When ordered In$_{0.5}$Ga$_{0.5}$S [P$\bar{3}$m1, No. 164] is calculated with PBE+D3(BJ), the lattice constant a is 3.728 Å and the lattice constant c is 15.85 Å.
We ran DFT (PBEsol) on VPtNi [C2/c, No. 15] and found that its lattice constant a is 4.509 Å, its lattice constant b is 7.880 Å, its lattice constant c is 4.556 Å, its density is 13.33 g/cm³, its mean distance to the nearest neighbour is 2.581 Å and its β of the conventional cell is 110.3 °.
We ran DFT (PBE) on substitutional In on the Pd site in Co$_2$PtPdSi$_2$ [P$\bar{4}$m2, No. 115] (substituted fraction x = 1/4) and found that its lattice constant a is 3.927 Å, its lattice constant c is 5.496 Å, its mean distance from the doped site to its 10 nearest neighbours is 2.701 Å and its change in volume per atom is 1.942 %.
When substitutional C on the N site (next to 3 Ga and 3 Sc) in ordered Sc$_{0.6}$Ga$_{0.4}$N [C2/m, No. 12] (substituted fraction x = 1/15) is calculated with DFT (PBEsol), the lattice constant a is 10.34 Å, the lattice constant b is 3.121 Å, the lattice constant c is 7.552 Å, the mean distance from the doped site to its 6 nearest neighbours is 2.197 Å and the change in volume per atom is 1.102 %.